formula; space group; method; result
Au1 Cu2 Ga1; No. 123; r2SCAN; "mean Bader basin volume (Cu) 11.8 Å³; mean Bader basin volume (Au) 19.0 Å³; mean Bader basin volume (Ga) 12.8 Å³"
LaMgPt; P-62m; r2SCAN; "mean Bader basin volume (La) 23.2 Å³; mean Bader basin volume (Mg) 8.2 Å³; mean Bader basin volume (Pt) 39.1 Å³"
Pt8Cu2Ga; C2/m; r2SCAN; "mean Bader basin volume (Pt) 16.2 Å³; mean Bader basin volume (Cu) 10.2 Å³; mean Bader basin volume (Ga) 10.1 Å³"
Ba1 F6 Ru1; No. 2; r2SCAN; "mean Bader basin volume (Ba) 23.0 Å³; mean Bader basin volume (Ru) 10.4 Å³; mean Bader basin volume (F) 13.4 Å³"
InGeTaO6; P-31c; r2SCAN; "mean Bader basin volume (In) 11.8 Å³; mean Bader basin volume (Ge) 6.0 Å³; mean Bader basin volume (Ta) 8.9 Å³; mean Bader basin volume (O) 12.6 Å³"
AgTaO3; R3c; r2SCAN; "mean Bader basin volume (Ag) 16.4 Å³; mean Bader basin volume (Ta) 8.8 Å³; mean Bader basin volume (O) 11.8 Å³"
Gd6H2C3O; No. 12; r2SCAN; "mean Bader basin volume (Gd) 17.8 Å³; mean Bader basin volume (H) 10.6 Å³; mean Bader basin volume (C) 18.3 Å³; mean Bader basin volume (O) 14.6 Å³"
Ge1 Ir1; No. 194; r2SCAN; "mean Bader basin volume (Ir) 19.1 Å³; mean Bader basin volume (Ge) 13.2 Å³"